First-principles data

[r²SCAN] CoP2 (cobalt diphosphide) in Pnnm: real part of the relative permittivity at 633 nm = 19, Im(ε) at 633 nm = 9.8
[r2SCAN+rVV10] CdGaBr5 in C2/c: volume per atom = 32.4 Å3/atom
[r2SCAN+rVV10] Pb5CdTe6 in C2/m: DOS-weighted average of E − E_VBM over occupied Te 5s states = -10.74 eV, number of electrons in occupied 5p states per Te atom = 4.5, DOS-weighted average of E − E_VBM over occupied Te 5p states = -2.12 eV
[r²SCAN] YMg2Al9 in R-3m: Y 4d PDOS at EF (states/eV/Y atom) = 0.83, Al 3p PDOS at EF (states/eV/Al atom) = 0.29